Simulation summary

## RuBa₂O₂Se₂ (space group C2/m, monoclinic), (010) surface, 8.0-Å-thick slab
HSE12s results
electron affinity (EA): 2.9 eV

## titanium orthosilicate (TiSiO₄) (space group P2₁/c, monoclinic), (010) surface, 8.8-Å-thick slab
HSE06 hybrid DFT results
electron affinity (EA): 4.9 eV

## Al₃InP₂As₂ (space group Cm, monoclinic), (010) surface, 8.0-Å-thick slab
DFT (PBEsol) results
electron affinity (EA): 4.3 eV

## TlKCl₂ (space group Fm-3m, cubic), (110) surface, 8.0-Å-thick slab
DFT (PBEsol) results
electron affinity (EA): 2.4 eV